{"formula": "Sr2BiSbO6", "sg": "P21/c, no. 14", "xc": "r²SCAN", "mean Bader atomic volume of strontium [Å³]": 16.7, "mean Bader atomic volume of bismuth [Å³]": 17.0, "mean Bader atomic volume of antimony [Å³]": 9.1, "mean Bader atomic volume of oxygen [Å³]": 14.6}
{"formula": "BaZn", "sg": "Pm-3m, no. 221", "xc": "r²SCAN", "mean Bader atomic volume of barium [Å³]": 31.4, "mean Bader atomic volume of zinc [Å³]": 36.5}
{"formula": "BiCu2S3", "sg": "Fdd2, no. 43", "xc": "r²SCAN", "mean Bader atomic volume of bismuth [Å³]": 25.0, "mean Bader atomic volume of copper [Å³]": 13.5, "mean Bader atomic volume of sulfur [Å³]": 24.4}
{"formula": "MgPd2Cu", "sg": "Fm-3m, no. 225", "xc": "r²SCAN", "mean Bader atomic volume of magnesium [Å³]": 5.2, "mean Bader atomic volume of palladium [Å³]": 19.6, "mean Bader atomic volume of copper [Å³]": 12.4}